DFT results

With r2SCAN+rVV10, we obtain for monoclinic (P21/c) ZrO2 with Nb on 6.25% of the cation sites and N on 3.12% of the anion sites (stress-free, one quasi-random Zr30Nb2O62N2 cell) a monoclinic angle of 99.2 degrees and a volume per cation site of 34.92 Å³. Calculations on a surface Si atom (bonded to 3 Si, and to S of the adsorbate; 0.3 Å below the adsorbate-free surface's top heavy atom) beside reacted SOCl2 (split into OS (on Si) and 2 × Cl (on Si)) on bare Si(100), with buckled dimers (p(2×2)) (coverage 0.85 per nm²) with r2SCAN on r2SCAN+rVV10 geometries (remark: other products may be lower) yield a Bader charge of Si (ground state) of 0.56 e and a Bader charge of Si (with the core hole, counting its charge) of -0.76 e. Calculations on gaseous OsMe2 (name: dimethylosmium) with ωB97X-D3(BJ) yield a Os-C distance (center to ligand) of 2.001 Å and a C-Os-C angle of 120 degrees. Calculations on the removal of one surface atom as H2O(g) on rearranged form of amorphous SiO2 with OH, after adsorbing 1.4 HF per nm² (1.45 nm² cell) with rev-vdW-DF2//r2SCAN+rVV10 (remark: not checked against measurements; a rebuilt layer, which a real surface needn't reach; an upper bound; one patch of a glass that a learned potential made) yield a removal energy (at the easiest site found, with any ligands taken from the surface) of 0.80 eV. Calculations on the reaction O-H* + AlMe2(OiPr) → O-AlMe2* + iPrOH (AlMe2(OiPr) = isopropoxodimethylaluminium) on native copper oxide modeled as Cu2O(100) with 5.6 bridging OH nm⁻² (surface cell area 1.43 nm²) with optB88-vdW//r2SCAN+rVV10 (remark: r2SCAN+rVV10 missed its lab check on barriers) yield a transition-state energy (relative to the separated reactants) of -1.20 eV. With RPBE//rev-vdW-DF2, we obtain for decomposition of adsorbed CCHO to adsorbed HCO and adsorbed atomic carbon on the Ru(0001) surface an activation barrier from the adsorbed reactant of 0.55 eV. Calculations on gaseous ScMe2(OH) (name: hydroxodimethylscandium) with ωB97M-V without VV10//ωB97X-D3(BJ) (remark: not checked against measurements) yield a mean static electronic polarizability of 10.1 Å³. With r2SCAN+rVV10, we obtain for polar orthorhombic (Pca21) ZrO2 with Ti on 6.25% of the cation sites ((001) film at +2% biaxial strain, one quasi-random Zr30Ti2O64 cell, uniform polarization reversal with oxygen crossing the cation planes, through Pbcm) a volume per cation site (at the transition state) of 33.47 Å³ and a calculated band gap (at the transition state) of 3.18 eV. Calculations on gaseous SiH2Me (name: dihydrido(methyl)silicon) with ωB97M-V//ωB97X-D3(BJ) yield a change in the cation's energy on relaxing from the neutral's geometry of -0.85 eV and a change in the anion's energy on relaxing from the neutral's geometry of -0.50 eV. With transition-state theory on optB88-vdW//r2SCAN+rVV10, we obtain for the reaction MoCl5 → MoCl4* + Cl* at a full inhibitor layer of methanesulfonic acid (bound by MeSO3H + OH* → CH3SO3* + H2O; 3.6 per nm²), less one molecule per cell, on amorphous Al2O3 with 7.2 OH per nm² (1.11 nm² cell, gas at 10 Pa) (remark: not checked against measurements; an unconfirmed saddle; one patch of a glass that a learned potential made; the slab has a lower form; with estimated vibrations) a log10 of the rate constant of the reaction from the adsorbed state in s⁻¹ (400 °C) of 6.3. Calculations on InNb2C MAX phase (after r2SCAN structural relaxation) with r2SCAN + spin-orbit coupling + Boltzmann transport with a constant mean free path (remark: not checked against measurements) yield a transverse orbital magnetoresistance Δρ/ρ (averaged over three axes, with field times mean free path at 100 T nm) of 1.5 %, a transverse orbital magnetoresistance Δρ/ρ (averaged over three axes, with field times mean free path at 1000 T nm) of 45 %, a longitudinal orbital magnetoresistance Δρ/ρ (averaged over three axes, with field times mean free path at 100 T nm) of 0.40 % and a longitudinal orbital magnetoresistance Δρ/ρ (averaged over three axes, with field times mean free path at 1000 T nm) of 11 %. Calculations on a Si atom (in C3H9Si; bonded to 3 C, and to Co of the surface) of reacted SiHMe3 (split into C3H9Si (on Co) and H (on Co and Si)) on clean CoSi2(111) surface with Si–Co–Si trilayer termination (coverage = 0.91/nm2) with RPBE ΔSCF on r2SCAN+rVV10 geometries (remark: not checked against measurements; other products may be lower) yield a core-level Si 2p3/2 binding-energy shift (relative to Si bonded to H and 3 C in gaseous SiHMe3, after adding the adsorbate-free surface's work function) of -1.59 eV. With r2SCAN-D4//ωB97X-D3(BJ), we obtain for the gas-phase dissociative ionization e⁻ + GaHMeCl → GaMeCl + H⁺ + 2 e⁻ (remark: not checked against measurements) a thermochemical threshold energy at 0 K of 16.80 eV. Calculations on a C atom (bonded to 3 C, and to Mo of the surface) of intact adsorbed benzaldehyde on pristine Mo(110) (coverage = 0.89/nm2) with r2SCAN on r2SCAN+rVV10 geometries yield a Bader charge of C (ground state) of -0.15 e, a Bader charge of C (with the core hole, counting its charge) of -1.25 e and an adsorbate's gain of Bader electrons with the core hole (which overstates the charge transfer) of 0.89. With r2SCAN, we obtain for a free-standing [10-10] NW (diameter 0.63 nm) of MoP in P-6m2, no. 187 (12 atoms per unit cell, composition Mo6P6, T = 300 K, transport along the wire axis, projected onto atomic spheres) (remark: partly reconstructed from the ideal cut) a share of the ballistic conductance (on the undercoordinated atoms) of 99.0 %. With r2SCAN + T-matrix and Boltzmann transport, we obtain for the S_As defect in InAs (N_defect = 1e20 cm^-3, charge state +1, free-carrier scattering omitted) (remark: this method missed its lab check on dopants that give free carriers; the defect's scattering is probably a little low; the host's gap nearly or wholly closes in this functional) a mean phonon-defect scattering rate (0.5 THz) of 0.013 ns⁻¹, a mean phonon-defect scattering rate (1 THz) of 0.49 ns⁻¹, a mean phonon-defect scattering rate (1.5 THz) of 10 ns⁻¹ and a mean phonon-defect scattering rate (2 THz) of 11 ns⁻¹. With rev-vdW-DF2, we obtain for gaseous In2(C2H6NO)2(Me)4 in the saturated vapor over solid In2(C2H6NO)2(Me)4 (C2H6NO has SMILES CN(C)[O-]) (molecular crystal, SG P21/c, 2 f.u./primitive cell, hypothetical packing modeled on the Ga analog) (remark: this method missed its lab check on differences between like compounds; melting and decomposition are ignored; this method overstates metal-organics' vapor pressures, on average over tenfold; the real compound may be bridged, and far less volatile; this functional's sublimation energies depend on the pseudopotentials) a mole fraction (at the temperature where the vapor pressure is 1 Torr) of 1. Calculations on InGaZnO4 (R3m) with Sc on 25% of the In sites (3.1×10²¹ cm⁻³) (crystal with Ga and Zn in separate layers, periodic array of neutral dopants, at the undoped r2SCAN lattice, no spin-orbit coupling) with HSE06 on r2SCAN geometries (remark: not checked against measurements) yield a shift of the valence band edge on doping (aligned at the host's cores) of 0.005 eV, a spectral weight kept by the valence band edge of 99 %, a share of the valence band edge on Sc of 0.1 %, a shift of the conduction band edge on doping (aligned at the host's cores) of 0.285 eV, a spectral weight kept by the conduction band edge of 95 % and a share of the conduction band edge on Sc of 1.8 %. Calculations on dissociative electron ionisation of an isolated Si2F6 molecule giving neutral SiF3SiF2, F⁺ and 2 outgoing electrons (parent molecule: hexafluorodisilane) with ωB97M-V//ωB97X-D3(BJ) (remark: not checked against measurements) yield a thermochemical threshold energy at 0 K of 24.25 eV. Calculations on Sc in place of Al paired with O in place of N at the 180° domain wall on (10-10) in wurtzite AlN (the zigzag inversion boundary IDB*, charge +1, defect at (0.333, 0.667, 0) and (0.333, 0.667, 0.5) of the non-polar parent's cell, one defect per 93 Å² of wall) with r2SCAN+rVV10 yield a shortest bond of Sc (at its best place at the wall) of 2.00 Å, a Bader charge of Sc (at its best place at the wall) of 1.90 e, a shortest bond of O (at its best place at the wall) of 1.91 Å, a Bader charge of O (at its best place at the wall) of -1.74 e, a shortest bond of Sc (in its preferred domain) of 2.01 Å and a Bader charge of Sc (in its preferred domain) of 1.90 e. With ωB97M(2)//PBE0-D3(BJ), we obtain for the gas-phase reaction BEtCl2 → BHCl2 + C2H4 (remark: not checked against measurements) a reaction enthalpy at 298 K of 146.5 kJ/mol. Calculations on gaseous COBr (name: bromooxocarbon) with ωB97M-V//ωB97X-D3(BJ) yield a Br 4p share of the orbital emptied by vertical ionization of 50 %, a C 2s share of the orbital emptied by vertical ionization of 20 %, a C 2p share of the orbital emptied by vertical ionization of 15 %, a O 2p share of the orbital emptied by vertical ionization of 13 % and a root-mean-square radius of the orbital emptied by vertical ionization of 1.7 Å. With PBEsol ΔSCF on r2SCAN+rVV10 geometries, we obtain for a surface O atom (bonded to 3 Ti; 1.1 Å below the surface's top heavy atom; one of 12 alike) of bare TiO2 rutile (110) surface a core-level O 1s binding energy (from the vacuum level, calibrated to one measured line) of 536.17 eV and a core-level O 1s binding-energy shift (relative to the substrate's own line) of 0.05 eV. With r2SCAN + transition-state theory with r2SCAN vibrations, we obtain for substitutional Rh on the Si sublattice paired with a single Si vacancy in RhSi in Pnma, no. 62 (remark: this method missed its lab check on diffusion in compounds; a lower path may exist) a log10 of the defect's own diffusion coefficient in cm²/s at 300 °C (along a) of -15.4.